DFT results

| crystal | symmetry | functional | remark | result |
|---|---|---|---|---|
| AuInSnSe3 | Cmcm | r2SCAN + SOC | The undoped crystal's own electrons and holes change the coefficient by 10 μV/K or more up to 10¹⁹ per cm³ at 600 K and up to 10¹⁹ at 900 K, and the second set's often at heavier doping and lower temperature too. Those values hang on the gap, and on giving electrons and holes the same relaxation time. r2SCAN usually makes a gap too narrow. HSE06 gives these bands a gap of 0.63 eV | thermoelectric power of the undoped crystal at room temperature 33 μV/K; thermoelectric power of the undoped crystal at 600 K -3 μV/K; thermoelectric power of the undoped crystal at 900 K -4 μV/K |
| MgBeSi2P4 | No. 82 | r2SCAN + SOC | - | Seebeck coefficient along a at zero doping and T = 900 K -352 μV/K; Seebeck coefficient along c at zero doping and T = 900 K -131 μV/K |
| anti-NiAs-type RhB | - | r2SCAN + SOC | The undoped crystal's own electrons and holes change the coefficient by 10 μV/K or more up to 10²¹ per cm³ at 300 K, up to 10²¹ at 600 K and up to 10²¹ at 900 K, and the second set's often at heavier doping and lower temperature too. Those values hang on the overlap, and on giving electrons and holes the same relaxation time. r2SCAN can close a real gap. HSE06 gives these bands no gap | thermoelectric power of the undoped crystal at room temperature 0 μV/K; thermoelectric power of the undoped crystal at 600 K 0 μV/K; thermoelectric power of the undoped crystal at 900 K 0 μV/K |
| NaCuO2 | C2/m | r2SCAN + SOC | The undoped crystal's own electrons and holes change the coefficient by 10 μV/K or more up to 10¹⁸ per cm³ at 600 K and up to 10¹⁹ at 900 K, and the second set's often at heavier doping and lower temperature too. Those values, of which some even have their sign reversed, hang on the gap, and on giving electrons and holes the same relaxation time. r2SCAN usually makes a gap too narrow. HSE06 gives these bands a gap of 2.52 eV | thermoelectric power of the undoped crystal at 600 K -413 μV/K; thermoelectric power of the undoped crystal at 900 K -284 μV/K |
| Cu2ZrSe2S | No. 12 | r2SCAN + SOC | The undoped crystal's own electrons and holes change the coefficient by 10 μV/K or more up to 10¹⁸ per cm³ at 600 K and up to 10¹⁹ at 900 K, and the second set's often at heavier doping and lower temperature too. Those values, of which some even have their sign reversed, hang on the gap, and on giving electrons and holes the same relaxation time. r2SCAN usually makes a gap too narrow. HSE06 gives these bands a gap of 1.15 eV | thermoelectric power of the undoped crystal at room temperature 132 μV/K; thermoelectric power of the undoped crystal at 600 K -48 μV/K; thermoelectric power of the undoped crystal at 900 K -63 μV/K |
| β-InSe | - | HSE06 + SOC | - | Seebeck coefficient along a at zero doping and T = 600 K -868 μV/K; Seebeck coefficient along a at zero doping and T = 900 K -580 μV/K |
| BaMgGe | P4/nmm | r2SCAN + SOC | The undoped crystal's own electrons and holes change the coefficient by 10 μV/K or more up to 10²⁰ per cm³ at 300 K, up to 10²⁰ at 600 K and up to 10²¹ at 900 K, and the second set's often at heavier doping and lower temperature too. Those values hang on the overlap, and on giving electrons and holes the same relaxation time. r2SCAN can close a real gap. HSE06 gives these bands no gap | thermoelectric power of the undoped crystal at room temperature 14 μV/K; thermoelectric power of the undoped crystal at 600 K 24 μV/K; thermoelectric power of the undoped crystal at 900 K 28 μV/K |
| pyrite-type MgTe2 | No. 205 | r2SCAN + SOC | - | thermoelectric power of the undoped crystal at 900 K 381 μV/K |
| sodium tin phosphide (NaSnP) | No. 186 | HSE06 + SOC | - | Seebeck coefficient along a at zero doping and T = 600 K -852 μV/K; Seebeck coefficient along a at zero doping and T = 900 K -588 μV/K; Seebeck coefficient along c at zero doping and T = 600 K 502 μV/K; Seebeck coefficient along c at zero doping and T = 900 K 343 μV/K |
| strontium iridium boride (SrIr2B2) | No. 70 | r2SCAN + SOC | The undoped crystal's own electrons and holes change the coefficient by 10 μV/K or more up to 10²¹ per cm³ at 300 K, up to 10²¹ at 600 K and up to 10²¹ at 900 K, and the second set's often at heavier doping and lower temperature too. Those values hang on the overlap, and on giving electrons and holes the same relaxation time. r2SCAN can close a real gap. HSE06 gives these bands no gap | Seebeck coefficient along a at zero doping and T = 300 K -11 μV/K; Seebeck coefficient along a at zero doping and T = 600 K -22 μV/K; Seebeck coefficient along a at zero doping and T = 900 K -36 μV/K; thermopower S (undoped, b direction, 300 K) 19 μV/K; thermopower S (undoped, b direction, 600 K) 36 μV/K; thermopower S (undoped, b direction, 900 K) 45 μV/K |
| barium calcium tin selenide (Ba2CaSnSe4) | No. 10 | r2SCAN + SOC | - | intrinsic S(900 K) along the σ_max axis -582 μV/K; intrinsic thermopower along the second most conductive direction at 900 K -360 μV/K; intrinsic thermopower along the third most conductive direction at 900 K -554 μV/K |
| SrAg2Si2 | I4/mmm | r2SCAN + SOC | The undoped crystal's own electrons and holes change the coefficient by 10 μV/K or more up to 10²⁰ per cm³ at 300 K, up to 10²¹ at 600 K and up to 10²¹ at 900 K, and the second set's often at heavier doping and lower temperature too. Those values hang on the overlap, and on giving electrons and holes the same relaxation time. r2SCAN can close a real gap | thermoelectric power of the undoped crystal at room temperature 0 μV/K; thermoelectric power of the undoped crystal at 600 K 0 μV/K; thermoelectric power of the undoped crystal at 900 K 1 μV/K |